First-principles data

With r²SCAN+rVV10, we obtain for K<sub>4</sub>AgBr<sub>5</sub> (I4, no. 79) an energy separation between the two highest valence bands of 0.02 eV. With r²SCAN, we obtain for Hf<sub>4</sub>AlC<sub>2</sub>P (P-6m2, no. 187) a ⟨q<sub>Bader</sub>⟩(Hf) of 1.74 e, a ⟨q<sub>Bader</sub>⟩(Al) of -0.93 e, a ⟨q<sub>Bader</sub>⟩(C) of -2.22 e and a ⟨q<sub>Bader</sub>⟩(P) of -1.59 e. Calculations on La<sub>2</sub>BiO<sub>5</sub> (C2, no. 5) with HSE06 yield a theoretical VBM–CBM gap of 2.0 eV. Calculations on CaCu<sub>2</sub>Ga<sub>2</sub> (I4/mmm, no. 139) with r²SCAN yield a Ca 3d PDOS at E<sub>F</sub> (states/eV/Ca atom) of 0.50, a Cu 3d PDOS at E<sub>F</sub> (states/eV/Cu atom) of 0.12, a Ga 4s PDOS at E<sub>F</sub> (states/eV/Ga atom) of 0.057 and a Ga 4p PDOS at E<sub>F</sub> (states/eV/Ga atom) of 0.59. Calculations on CeNi(PO<sub>4</sub>)<sub>2</sub> (P-3m1, no. 164) with r²SCAN+U yield a heat of formation of -2.6 eV atom⁻¹. Calculations on CaLaAgS<sub>3</sub> (Pnma, no. 62) with HSE06 yield a theoretical VBM–CBM gap of 2.6 eV. With r²SCAN, we obtain for SrHoCuS<sub>3</sub> (Cmcm, no. 63) a hole mass along the a-axis of 0.59 m_e, a hole effective mass along the c axis of 1.4 m_e and a b-axis hole mass m<sub>h</sub>,b of 2.4 m_e. With r²SCAN+rVV10, we obtain for KTlIn<sub>2</sub>Te<sub>4</sub> (I422, no. 97) a ⟨q<sub>Bader</sub>⟩(K) of 0.79 e, a ⟨q<sub>Bader</sub>⟩(Tl) of 0.48 e, a ⟨q<sub>Bader</sub>⟩(In) of 0.82 e and a ⟨q<sub>Bader</sub>⟩(Te) of -0.73 e.